Calculated properties

- Y-Co compound Y$_3$Co (Pnma): r²SCAN density 5.12 g/cm³, decomposition energy ΔE$_d$ (compound minus competing phases) 28 meV/atom, atomization energy per atom 4.30 eV atom⁻¹, DOS at E$_F$ 0.98 per eV per atom
- cubic FeNi$_3$(110) on cubic AlAs(110): r2SCAN+rVV10 minimum distance across the interface d$_{min}$ 2.25 Å, dipole-induced potential shift at the interface -0.227 eV
- cubic CsF(100)/high-temperature BaGeO$_3$(001) heterointerface: r2SCAN+rVV10 with HSE06 band edges valence band discontinuity ΔE$_v$ (positive if higher in CsF) -1.22 eV, conduction band discontinuity ΔE$_c$ (positive if higher in CsF) 0.625 eV
- TiAl(101)/Mg-terminated KMgF$_3$(001) (cubic perovskite structure) interface: r2SCAN+rVV10 interlayer distance at the interface 2.30 Å
- CdGeIn$_2$N$_4$ (Pmn2$_1$): HSE06 calculated smallest direct band-gap energy E$_g$,dir 1.40 eV, calculated band gap in the presence of spin-orbit coupling 1.40 eV
- P42/mnm TiO2(100) on P21/c ZrO2(110): r2SCAN+rVV10 with HSE06 band edges valence band discontinuity ΔE$_v$ (positive if higher in TiO$_2$) -0.188 eV, conduction band discontinuity ΔE$_c$ (positive if higher in TiO$_2$) -2.01 eV
- cubic Co$_3$O$_4$(110)/cubic BaSnO$_3$(110) heterointerface, lattice match 2: r2SCAN+rVV10 with HSE06 band edges valence band discontinuity ΔE$_v$ (positive if higher in Co$_3$O$_4$) 0.946 eV, conduction band discontinuity ΔE$_c$ (positive if higher in Co$_3$O$_4$) 1.56 eV
- monolayer Bi2Te3 on Ti(10-10): r2SCAN+rVV10 with HSE06 band edges (remark: the sheet didn't stay whole; this method failed a lab check: a barrier's change between two contacts, against spectra) p-type Schottky barrier 1.22 eV
- arsenene on Bi2Te3: r2SCAN+rVV10 binding energy E$_b$ 13.3 meV Å⁻², van der Waals gap 3.57 Å, interface dipole (ID) 0.00239 eV
- tetragonal ZnF$_2$(100)/orthorhombic InI(010) heterointerface: r2SCAN+rVV10 with HSE06 band edges valence band discontinuity ΔE$_v$ (positive if higher in ZnF$_2$) -5.48 eV, conduction band discontinuity ΔE$_c$ (positive if higher in ZnF$_2$) -0.744 eV
- SrFI/MoTeSe bilayer: HSE06 with r2SCAN's spin-orbit shift calculated bandgap of MoTeSe 1.59 eV, calculated bandgap of SrFI 5.42 eV
- Cu6TaNbTe8 (P-4m2): r²SCAN B$_0$ 34 GPa
- monoclinic HfO$_2$(11-1)/tetragonal SnO$_2$(110) heterointerface: r2SCAN+rVV10 with HSE06 band edges valence band discontinuity ΔE$_v$ (positive if higher in HfO$_2$) 0.406 eV, conduction band discontinuity ΔE$_c$ (positive if higher in HfO$_2$) 3.22 eV
- hexagonal Dy(10-10) on monoclinic TaON(100): r2SCAN+rVV10 (remark: this method failed a lab check: work of separation) ideal work of separation 2.97 J m⁻²
- interface of In$_{0.9375}$Al$_{0.0625}$As$_{0.875}$Sb$_{0.125}$ with In$_{0.8125}$Al$_{0.1875}$As$_{0.6875}$Sb$_{0.3125}$ on a (001) GaSb substrate: HSE06 with spin–orbit coupling conduction band discontinuity ΔE$_c$ (positive if higher in In$_{0.8125}$Al$_{0.1875}$As$_{0.6875}$Sb$_{0.3125}$) 0.277 eV, valence band discontinuity ΔE$_v$ (positive if higher in In$_{0.9375}$Al$_{0.0625}$As$_{0.875}$Sb$_{0.125}$) -0.103 eV, calculated bandgap of In$_{0.9375}$Al$_{0.0625}$As$_{0.875}$Sb$_{0.125}$ 0.250 eV, calculated bandgap of In$_{0.8125}$Al$_{0.1875}$As$_{0.6875}$Sb$_{0.3125}$ 0.424 eV
- trigonal PtSe$_2$(0001) on hexagonal WC(11-20): r2SCAN+rVV10 ideal work of separation 1.42 J m⁻², minimum distance across the interface d$_{min}$ 2.48 Å, work function difference (PtSe$_2$ minus WC) 0.165 eV